{"formula": "FePd3", "sg": "P63/mmc", "case": "Mo substituting for Fe, 1 in 6", "xc": "r2SCAN+rVV10", "remark": "doubtful: it includes the strain energy of another functional's geometry", "substitution energy [eV]": 0.40}
{"formula": "monoclinic Ga2In2BAs5", "sg": "No. 8", "case": "Te replacing As (site 2 of 5), 1 in 15", "xc": "DFT-LDA", "remark": "doubtful: it includes the strain energy of another functional's geometry", "substitution energy [eV]": 0.85}
{"formula": "tetragonal GaNi6Ta", "sg": "No. 123", "case": "W replacing Ta, 1 in 4", "xc": "mBEEF", "remark": "doubtful: it includes the strain energy of another functional's geometry", "substitution energy [eV]": 1.36}
{"formula": "cubic AlCr3", "sg": "No. 223", "case": "Sn replacing Al, 1 in 8", "xc": "GGA-PBEsol", "substitution energy [eV]": 1.23}
{"formula": "tetragonal HfCuP2", "sg": "No. 129", "case": "Zn replacing Cu, 1 in 8", "xc": "PET-OMat-S (machine-learned potential)", "substitution energy [eV]": 0.76}
{"formula": "orthorhombic Y4C5", "sg": "No. 55", "case": "Zr replacing Y (5-fold site), 1 in 16", "xc": "r²SCAN", "substitution energy [eV]": -0.51}
{"formula": "Ta2Co", "sg": "I4/mcm", "case": "Sb substituting for Ta, 1 in 16", "xc": "r²SCAN", "substitution energy [eV]": 0.63}
{"formula": "tetragonal PdHf2Si2", "sg": "No. 127", "case": "Ti replacing Hf, 1 in 12", "xc": "r²SCAN", "substitution energy [eV]": 0.25}
{"formula": "cubic InHf6Sb", "sg": "No. 200", "case": "Pb replacing Sb, 1 in 4", "xc": "GGA-PBEsol", "substitution energy [eV]": 0.95}
{"formula": "rhombohedral NiPdF6", "sg": "No. 148", "case": "Co replacing Ni, 1 in 4", "xc": "DFT-LDA", "remark": "doubtful: it includes the strain energy of another functional's geometry", "substitution energy [eV]": -0.36}
{"formula": "orthorhombic Al6NiCo3Ru2", "sg": "No. 47", "case": "Ge replacing Al (next to 6 Al, 4 Co, 2 Ni and 2 Ru), 1 in 12", "xc": "r²SCAN", "substitution energy [eV]": 0.95}
{"formula": "tetragonal Rh6HfSb", "sg": "No. 123", "case": "Ag replacing Rh (site 2 of 2), 1 in 24", "xc": "r2SCAN+SOC", "remark": "doubtful: it includes the strain energy of another functional's geometry", "substitution energy [eV]": 1.06}
{"formula": "cubic OsYBa2O6", "sg": "No. 225", "case": "Zr replacing Y, 1 in 4", "xc": "GGA-PBEsol", "remark": "not the ground state", "substitution energy [eV]": -0.33}
{"formula": "Mn5Si3-type Y5Si3", "case": "Co replacing Si, 1 in 12", "xc": "r²SCAN", "substitution energy [eV]": 2.74}
{"formula": "Sb2Se2Te", "sg": "R3m", "case": "Si substituting for Te, 1 in 7", "xc": "rVV10", "substitution energy [eV]": 1.82}
{"formula": "cubic Ga2In", "sg": "No. 227", "case": "Hg replacing In, 1 in 8", "xc": "BEEF-vdW", "remark": "doubtful", "substitution energy [eV]": 0.21}